Within r2SCAN+rVV10, Ba₂Mg₇ (space group R3̄m, no. 166) is found to have a shear modulus of 15 GPa and a Young's modulus of 39 GPa.
Bi₄Mn₃ScO₁₂ (space group C2, no. 5) was studied in r²SCAN, where its formation energy equals -1.88 eV/atom.